α-quartz SiO2 in No. 154, complex of a Sn atom occupying a Si lattice site and interstitial H, spin-polarized, total moment 0 μB at charge state +1 and 1 μB at charge state 0 by HISS (remark: this method missed its lab check) → (1+/0) charge transition level above the VBM 5.11 eV, (1+/0) charge transition level below the CBM 3.87 eV
4H-SiC, complex of a Ti atom occupying a Si lattice site and a C self-interstitial, 4H polytype, charge +1, spin 1/2, on the quasi-cubic site of Si, about Cs symmetry, nucleus: Ti with 6 C at 1.98 to 2.59 Å, part of the defect, 2.31 Å from the atom with the most spin by PBEsol on HSE06 geometries (remark: not checked against measurements; this charge is never the stable one) → e²qQ/h of ⁴⁷Ti 54.9 MHz
TiAlN2 in No. 141, Ta atom occupying a Ti lattice site, ordered phase of the alloy by PBEsol on r2SCAN geometries (remark: not checked against measurements) → Ta impurity formation energy, referenced to bulk Ta and bulk Ti 1.62 eV
N on the bare amorphous HfO2 surface, 0.84 adsorbates per nm² by ωB97M-V//r2SCAN+rVV10 (remark: not checked against measurements; one small patch, and a learned potential made the glass; a bond of the surface opens) → energy of adsorption, negative when adsorption is favorable -1.86 eV, adsorption energy relative to ½ N2 3.14 eV
(100)-oriented aluminum with 0.8 × 10¹⁴ fluorine atoms/cm² added to its bare surface, recoil ejection of AlF from the surface, whole AlF group kicked away from the surface along its normal, ligands shared with neighbours included, 8 Al-Al and 1 F-Al surface bonds, Al 1.16 Å below the topmost atom, 1.27 nm² slab cell at 0 K, single trajectory, 3.124 eV recoil by r2SCAN molecular dynamics → normal translational energy of AlF at t = 15.23 fs 2.62 eV, normal translational energy of AlF at t = 30.71 fs 2.10 eV, normal translational energy of AlF at t = 48.32 fs 1.74 eV, normal translational energy of AlF at t = 68.95 fs 1.32 eV, normal translational energy of AlF at t = 90.76 fs 0.92 eV, normal translational energy of AlF at t = 121.82 fs 0.51 eV
monoclinic Ga2O3, Mo atom occupying a Ga lattice site, Ga sublattice position coordinated by 6 O atoms, mean separation 2.00 Å, total spin magnetization 1 μB (charge state +2), 2 μB (charge state +1) by DD-r2SCAN (remark: the host also self-traps holes; such values missed their lab check) → classical (Franck-Condon) emission energy for radiative hole capture at charge +1 1.46 eV, vertical photoionization energy for hole emission from charge state +2 3.61 eV
a Si dangling bond (backed by two O and one Si) with added SH near the interface of SiO2 on Si(001) (model 2), 0.9 Å into the amorphous SiO2 from interface 1 by DFT (r2SCAN) (remark: one site in one model; shallow levels aren't counted; a lower structure may be missing; its depth differs with its charge) → most stable charge state over the full Si bandgap 0.00 e
C in Fd-3m, S on C's site next to S on C's site, in its lowest form at each charge by DFT (r2SCAN) → min eig(P_ij), elastic dipole tensor, q = +1, E_F − E_VBM = 0 (positive for expansion) 28.8 eV, intermediate principal value of the elastic dipole tensor (positive = expansive) for charge state +1, Fermi level at the VBM 32.5 eV, largest eigenvalue of the defect force-dipole tensor at charge +1, with the Fermi level at the valence band edge (positive when the defect expands the lattice) 72.3 eV
polar orthorhombic (Pca21) Hf0.25Zr0.75O2 with Mg on 6.25% of the cation sites and compensating vacancies on 3.12% of the O sites, stress-free, one quasi-random Zr23Hf7Mg2O62 cell by r2SCAN+rVV10 (remark: not checked against measurements) → a lattice parameter 5.228 Å, cell length b 5.056 Å, unit-cell dimension along the c axis 5.089 Å
a-InGaZnO (In:Ga:Zn = 2:3:1), O atom (of a hydroxyl; neighbours Zn at 2.02 Å (which has 4 O), In at 2.19 Å (6 O), In at 2.25 Å (6 O); H at 1.017 Å; 1.02 Å from the defect) at interstitial H (charge +1; as a hydroxyl; nearest metals Ga at 2.5 Å, In at 2.6 Å, Zn at 2.7 Å, In at 2.8 Å and Ga at 2.8 Å), broadened by 1 eV, energy scale aligned to the experimental peak of ZnO by r2SCAN with half a core hole (remark: such values missed their lab check; a learned potential made the glass) → leading-edge position of the O K-edge XAS at σ_abs = 0.25 Mb 533.09 eV, centre of gravity of the oxygen K-edge X-ray absorption spectrum over 528–548 eV 540.40 eV, oxygen K-edge absorption peak energy (1st of 3 peaks) 534.6 eV, E_peak (O K-edge XAS, 2nd of 3 peaks) 540.2 eV, O K-edge XANES peak position (peak 3 of 3) 542.0 eV
chlorine-on-oxygen substitutional defect in InGaZnO4 (amorphous), site average by HISS + transition-state theory with r2SCAN prefactors (remark: a learned potential made the glass; not checked against measurements; a lower hop is often missed; one hop doesn't show how mobile it is) → log10 of the Cl hopping rate in s⁻¹ over the lowest barrier, charge state +1, at 100 °C -11.9, log10 of the Cl hopping rate in s⁻¹ over the lowest barrier, charge state +1, at 250 °C -4.7, log10 of the Cl hopping rate in s⁻¹ over the lowest barrier, charge state +1, at 400 °C -0.7
a-InGaZnO (In:Ga:Zn = 10:1:1), In atom (bonded to 5 O; 3.95 Å from the defect) (the higher in coupling of 2 such) at an O vacancy (charge +2; the missing O was bonded to 4 In; nearest metals In at 2.1 Å, In at 2.4 Å, In at 2.4 Å, In at 2.7 Å and In at 3.6 Å) by LAK on r2SCAN geometries (remark: such values missed their lab check, which had only other elements; a learned potential made the glass) → indium-115 quadrupolar coupling C_Q 189 MHz
the reaction SiH3N(CH3)2* → SiH2N(CH3)2* + H* on Si-terminated tetragonal MoSi2(112) precovered with 14.5 F per nm², 1.24 nm² cell by rev-vdW-DF2 (remark: this method missed its lab check on clean surfaces' barriers; the layer has a lower arrangement that the search missed; the barrier may be too high, as the path starts above the reactants' lowest state; the surface itself rearranges; the layer rearranges into a higher form than its reference, and a lower one may exist; may include a further rebuilding of the surface) → transition-state level on the energy profile, with the gas-phase reactant as zero 0.55 eV, change in transition-state energy from the clean surface, with both energies relative to the gas 1.43 eV
diamond cubic Si in Fd-3m, interstitial N next to interstitial O, net spin 0 μB at charge +1 and 1 μB at charge 0 by DD-r2SCAN (remark: one charge is never the lowest (negative U); such values missed their lab check) → E_rel (q = +1, from the q = 0 geometry) 0.76 eV
NH3 adsorbate on Ru(10-15) predosed with 0.6 p-cymene per square nanometre, 1.69 nm² cell, cymene: p-cymene by RPBE//rev-vdW-DF2 (remark: the same calculation in rev-vdW-DF2 missed its lab check on clean surfaces; the search may have missed a lower arrangement of the layer; the clean surface's cell may differ in width) → adsorption energy relative to that on the clean surface (positive = destabilized) 0.13 eV
rhombohedral LaAlO3 in R-3c, interstitial Ag by DFT (r2SCAN) → distance between Ag and its nearest neighbor O in the +3 charge state 1.96 Å, distance between Ag and its nearest neighbor O in the +2 charge state 2.05 Å, distance between Ag and its nearest neighbor O in the +1 charge state 2.13 Å